Computed values

tetragonal strontium magnesium iridium oxide Sr2MgIrO6 in I4/m / r²SCAN shifted to the HSE06 gap / refractive index at 589 nm (across c): 3.08 / refractive index at 589 nm (along c): 3.48
monoclinic manganese indium chromium sulfide MnIn2Cr2S6 in C2/m / HSE06 / calculated band gap: 0.00 eV
monoclinic barium strontium manganese chloride BaSr2MnCl8 in P2/m / r²SCAN+U+rVV10 shifted to the HSE06 gap / refractive index at long wavelengths: 1.68 / electronic permittivity: 2.83 / refractive index at 589 nm: 1.70 / birefringence at long wavelengths: 0.028 / birefringence at 589 nm: 0.029 / Abbe number: 44
rhombohedral lithium strontium antimonide Li4SrSb2 in R-3m / r2SCAN / nearest neighbours (Li–Sb): 2.73 Å / nearest neighbours (Li–Sr): 3.46 Å
orthorhombic gadolinium tungsten oxide Gd2W3O12 in Pba2 / r2SCAN / electrons per atom (filled shells, O 2p): 4.8 / band centre from the valence band top (filled shells, O 2p): -1.91 eV
trigonal TlU(PO4)2 in P-3m1 / r²SCAN+U / electron density of states mass: 7.3 m_e / effective density of conduction states at 300 K: 5e+20 per cm³ / distance to the next conduction band of its spin: 0.07 eV / distance to the conduction bottom of the other spin: 0.24 eV / hole density of states mass: 22 m_e / effective density of valence states at 300 K: 2.7e+21 per cm³
monoclinic C10H8Br2CuN2 in C2/c / r²SCAN+rVV10 / nearest neighbours (H–C): 1.08 Å / nearest neighbours (N–C): 1.33 Å / nearest neighbours (N–Cu): 2.02 Å / nearest neighbours (Cu–Br): 2.42 Å
tetragonal Ca2LaCBi in P4/mmm / r²SCAN+rVV10 / formation energy: -0.65 eV per atom
rhombohedral intermetallic Sr3Pd7Al2 in R-3m / r2SCAN / plasma frequency: 3.46 eV / rms Fermi velocity: 5.04 ×10⁵ m/s / resistivity times mean free path: 22.1 ×10⁻¹⁶ Ω m² / lowest plasma frequency: 2.91 eV / highest plasma frequency: 4.37 eV / resistivity times mean free path along best axis: 14.9 ×10⁻¹⁶ Ω m²
Sn2VF6 in C2/c / r²SCAN+U / nearest neighbours (Sn–F): 2.09 Å / nearest neighbours (V–F): 2.09 Å
monoclinic C11H22N2S4 in P21 / r²SCAN+rVV10 shifted to the HSE06 gap / onset of direct absorption at 1 per μm: 4.16 eV / calculated onset above band gap: 0.09 eV / onset of direct absorption at 10 per μm: 4.61 eV / direct absorption at 589 nm: 0.00 per μm / efficiency of an ideal solar cell 0.5 μm thick by direct absorption: 0.0 %
K2U2HfSe6 in C2/m / r²SCAN+rVV10 / electrons per atom (filled shells, K 3p): 6.0 / band centre from the Fermi level (filled shells, K 3p): -15.13 eV / electrons per atom (filled shells, U 6d): 2.1 / electrons per atom (filled shells, U 5f): 3.1 / band centre from the Fermi level (filled shells, U 5f): -0.63 eV / electrons per atom (filled shells, Hf 5d): 2.6